DFT results

Crystal  Case  Theory  Remark  non-dissociative adsorption energy (negative if bound) [eV]
a-SiO2 (4.1 OH/nm²)  W(CO)6 adsorbed on a full inhibitor layer of (dimethylamino)trimethylsilane (bound by SiMe3(NMe2) + H* → SiC3H9* + C2H7N; 2.8 per nm²), less one molecule per cell,, lateral cell area: 1.45 nm²  optB88-vdW//r2SCAN+rVV10  not checked against measurements; one patch of a glass that a learned potential made; the slab has a lower form  -0.80